DFT results

When perovskite YRuO3 is calculated with r2SCAN, the energy gain of the lowest magnetic state found (collinear or noncollinear) over the trial's own order is 0.0 meV per magnetic atom, the energy gain of noncollinear order at fixed geometry is 0.0 meV per magnetic atom, the E(lowest collinear) − E(noncollinear) is 0.0 meV per magnetic atom, the energy gain of noncoplanar order over the lowest coplanar or collinear state is 0.0 meV per magnetic atom, the energy gain of the most stable spin configuration, collinear or otherwise, over ferromagnetic alignment is 8.8 meV per magnetic atom and the net magnetization after relaxing the spin orientations is 0.00 T.

We ran r2SCAN+U on monoclinic MgFeGe2O6 in C2/c and found that its energy gain of the lowest magnetic state found (collinear or noncollinear) over the trial's own order is 0.0 meV per magnetic atom, its energy gain of noncollinear order at fixed geometry is 0.0 meV per magnetic atom, its E(lowest collinear) − E(noncollinear) is 0.0 meV per magnetic atom, its energy gain of noncoplanar order over the lowest coplanar or collinear state is 0.0 meV per magnetic atom, its energy gain of the most stable spin configuration, collinear or otherwise, over ferromagnetic alignment is 2 meV per magnetic atom and its net magnetization after relaxing the spin orientations is 0.00 T.